Calculated properties

Ti9W2O24 (space group C2/m), (001) surface, on: anion | r²SCAN+U | H adsorption energy at an anion site: -0.26 eV
Co2Ge3SbO12 (space group Cmm2), (010)-oriented surface | r²SCAN+U | H adsorption energy at an anion site: -2.79 eV
samarium manganese indium oxide Sm2MnInO6 (space group P21/c), (11-2)-oriented surface, on: anion | r²SCAN+U | H adsorption energy at an anion site: -0.97 eV
trirutile Cr2MoO6, (110)-oriented surface, on: anion, u: Cr 0 | r²SCAN+U with 0 eV on Cr | H adsorption energy at an anion site: -1.90 eV
Y2MoO6 (space group P2/c), (100) surface, on: anion | r²SCAN+U | H adsorption energy at an anion site: -1.31 eV
yttrium tungsten molybdenum oxide YW2MoO8 (space group P2/c), (111)-oriented surface | r²SCAN+U | H adsorption energy at an anion site: 0.18 eV
titanium tungsten oxide Ti21W2O48 (space group P222), (001)-oriented surface | r²SCAN+U | H adsorption energy at an anion site: -0.81 eV
Li2MgNi3O8 (space group P63mc), (10-10) surface | r²SCAN | H adsorption energy at an anion site: -2.29 eV
dicalcium ruthenate (space group Pbca), (001)-oriented surface | r²SCAN | H adsorption energy at an anion site: -0.22 eV
Y5W4Mo2O26 (space group P-1), (1-10) surface, on: anion | r²SCAN+U | H adsorption energy at an anion site: -3.01 eV
Co6O7(OH)5 (space group P21/m), (101) surface, on: anion | r²SCAN | H adsorption energy at an anion site: -1.41 eV
molybdenum(VI) oxide (space group P212121), (001)-oriented surface, on: anion | r²SCAN | H adsorption energy at an anion site: -0.66 eV
barium copper titanium oxide Ba4CuTi3O12 (space group C2/m), (100)-oriented surface, on: anion | r²SCAN+U | H adsorption energy at an anion site: -2.17 eV
calcium manganese aluminum oxide CaMnAlO4 (space group Pnma), (010)-oriented surface, on: anion | r²SCAN | H adsorption energy at an anion site: -0.38 eV
ordered W0.5Mo0.5O3 (space group P21/c), (001)-oriented surface, on: anion | r²SCAN+U | H adsorption energy at an anion site: -0.89 eV
strontium magnesium vanadium oxide Sr4MgV3O13 (space group P-1), (100)-oriented surface, on: anion | r²SCAN+U | H adsorption energy at an anion site: -2.91 eV
PbHfO4 (space group P21212), (001) surface, on: anion | r²SCAN | H adsorption energy at an anion site: -1.69 eV
K2FeGeSi2O9 (space group P-1), (-112)-oriented surface | r²SCAN+U | H adsorption energy at an anion site: -2.92 eV
AgTa2O6 (space group Pbcn), (100) surface, on: anion | r²SCAN | H adsorption energy at an anion site: -2.24 eV
calcium bismuth oxide CaBi2O6 (space group P-31m), (0001)-oriented surface, on: anion | r²SCAN | H adsorption energy at an anion site: -1.08 eV
K2NaMoO5 (space group Pbcm), (102) surface, on: anion | r²SCAN+U | H adsorption energy at an anion site: -2.74 eV
Ca5V3O13 (space group P63/m), (0001) surface, on: anion | r²SCAN+U | H adsorption energy at an anion site: -2.80 eV
clinopyroxene CaFeGe2O6, (110)-oriented surface | r²SCAN+U | H adsorption energy at an anion site: 0.68 eV
PbCe2ThGe4O16 (space group P1), (010)-oriented surface | r²SCAN | H adsorption energy at an anion site: -2.07 eV